DFT results

We ran r2SCAN+rVV10 on the hydroxylated (-111) surface of monoclinic HfO2 (2.3 μ1-OH and 2.3 bridging OH per nm²) with 4.6 HF per nm² adsorbed (1.31 nm² cell) (remark: a rebuilt layer, which a real surface needn't reach; from a provisional projection) and found that its mean F-Hf ICOHP (added F bonded to 1 Hf) is -4.53 eV and its mean F-Hf bond order ICOBI (added F bonded to 1 Hf) is 0.47.